Computed values

Task: estimate the r²SCAN+rVV10 result for cubic Ni4PdSc (space group F-43m, No. 216).
Answer: density of states within about 0.4 eV of the Fermi level 1.145 states/eV per atom

Q: What does DFT-PBEsol give for HfV2Rh9 (space group P-3m1)?
A: The density of states within about 0.4 eV of the Fermi level is 0.718 states/eV per atom, the shear modulus (Hill average) is 155.2 GPa, the Young's modulus (Hill average) is 391.3 GPa, the highest zone-centre vibration of the computed cell is 271.6 cm⁻¹, the energy of mixing from VRh3 and HfRh3 in the Pm-3m structure is 7.787 meV/atom and the Poisson's ratio (Hill average) is 0.260.

Q: What does hybrid DFT (HSE06) give for tetragonal Al2WTi3 (space group P4/mmm, No. 123)?
A: The density of states within about 0.4 eV of the Fermi level is 0.431 states/eV per atom.

Q: What does DFT (r2SCAN) give for Ti2VZn (space group Cmmm)?
A: The density of states within about 0.4 eV of the Fermi level is 1.313 states/eV per atom.

Q: What does hybrid DFT (HSE06) give for monoclinic CrAl2Y6N3 (space group C2/m, No. 12) (remark: not the ground state)?
A: The density of states within about 0.4 eV of the Fermi level is 0.426 states/eV per atom, the spin polarisation near the Fermi level is 1.91 % and the largest spin moment on one atom is 4.592 μB.

Task: estimate the DFT-PBEsol result for CaMn2NP (space group Cmcm).
Answer: density of states within about 0.4 eV of the Fermi level 0.690 states/eV per atom, spin polarisation near the Fermi level -16.72 %, shear modulus (Hill average) 86.99 GPa, Young's modulus (Hill average) 223.5 GPa, largest spin moment on one atom 0.863 μB and Poisson's ratio (Hill average) 0.285

Task: estimate the rev-vdW-DF2 result for Sn2TeS2 (space group C2/m).
Answer: density of states within about 0.4 eV of the Fermi level 0.425 states/eV per atom

Q: What does DFT-PBEsol give for monoclinic PbSn2Si (space group C2/m, No. 12)?
A: The density of states within about 0.4 eV of the Fermi level is 0.231 states/eV per atom and the highest zone-centre vibration of the computed cell is 323.4 cm⁻¹.

Task: estimate the DFT (r2SCAN) result for tetragonal AuNb (space group P4/mmm, No. 123).
Answer: density of states within about 0.4 eV of the Fermi level 0.801 states/eV per atom

Q: What does DFT (r2SCAN) give for Pt4NiPd3Si4 (space group I-42m)?
A: The density of states within about 0.4 eV of the Fermi level is 0.164 states/eV per atom.

Q: What does DFT-PBEsol give for cubic TaSTe (space group F-43m, No. 216)?
A: The density of states within about 0.4 eV of the Fermi level is 0.684 states/eV per atom.

Q: What does MS-B86bl give for BaAgO2 (space group Cmmm)?
A: The density of states within about 0.4 eV of the Fermi level is 0.160 states/eV per atom.

Q: What does r²SCAN+rVV10 give for orthorhombic Al2Ni (space group Immm, No. 71)?
A: The density of states within about 0.4 eV of the Fermi level is 0.316 states/eV per atom.

Q: What does DFT-PBEsol give for orthorhombic AgPd2V (space group Fmmm, No. 69)?
A: The density of states within about 0.4 eV of the Fermi level is 0.793 states/eV per atom, the shear modulus (Hill average) is 74.98 GPa, the Young's modulus (Hill average) is 197.3 GPa, the highest zone-centre vibration of the computed cell is 236.2 cm⁻¹, the largest spin moment on one atom is 1.553 μB and the Poisson's ratio (Hill average) is 0.316.

Q: What does WC give for orthorhombic GaIn2Ag3Pd3Pt3 (space group Cmm2, No. 35)?
A: The density of states within about 0.4 eV of the Fermi level is 0.292 states/eV per atom.

Task: estimate the DFT (r2SCAN) result for monoclinic PbSnRh10 (space group C2/m, No. 12) ([100] axis strained by +2%, remaining dimensions unchanged).
Answer: density of states within about 0.4 eV of the Fermi level 1.225 states/eV per atom, energy relative to the unstrained cell 6.162 meV/atom and uniaxial stress, positive in tension 6.229 GPa

Task: estimate the hybrid DFT (HSE06) result for orthorhombic ZnPt2ScSr (space group F222, No. 22).
Answer: density of states within about 0.4 eV of the Fermi level 0.438 states/eV per atom

Q: What does DFT (r2SCAN) give for cubic AgCu3Sc4 (space group Im-3m, No. 229)?
A: The density of states within about 0.4 eV of the Fermi level is 0.723 states/eV per atom.

Q: What does DFT (LDA) give for monoclinic Au2AgPt3Ca3Sr3 (space group C2, No. 5)?
A: The density of states within about 0.4 eV of the Fermi level is 0.397 states/eV per atom.

Task: estimate the hybrid DFT (HSE06) result for orthorhombic ZnTi (space group Cmmm, No. 65).
Answer: density of states within about 0.4 eV of the Fermi level 0.379 states/eV per atom

Q: What does PBEsol+SOC give for FeIr3 (space group P4/mmm) (+2.25% biaxial strain in the (001) plane)?
A: The density of states within about 0.4 eV of the Fermi level is 1.108 states/eV per atom, the largest spin moment on one atom is 2.417 μB and the largest orbital moment on one atom, in size is 0.117 μB.

Task: estimate the r²SCAN+D3(BJ)-ATM result for Ba3SrN4Cl2 (space group P1).
Answer: density of states within about 0.4 eV of the Fermi level 0.391 states/eV per atom and energy of mixing from Sr2N2Cl and Ba2N2Cl in the C2/c structure 7.549 meV/atom

Task: estimate the hybrid DFT (HSE06) result for monoclinic Ni4Pt4FeMn (space group P2/m, No. 10) (remark: not the ground state).
Answer: density of states within about 0.4 eV of the Fermi level 0.424 states/eV per atom, spin polarisation near the Fermi level -22.74 %, largest spin moment on one atom 4.009 μB and energy of mixing from FePt2Ni2 and MnPt2Ni2 in the R-3m structure -9.916 meV/atom

Task: estimate the SCAN+rVV10 result for GaSb6P2As5 (space group R3m).
Answer: density of states within about 0.4 eV of the Fermi level 0.218 states/eV per atom